Crystal & Case & Theory & Lowest zone-center optical phonon frequency (negative if imaginary) [cm-1] \\
\hline
rock-salt TiN & under uniaxial strain of +1% in the [001] direction & LDA & 521.5 \\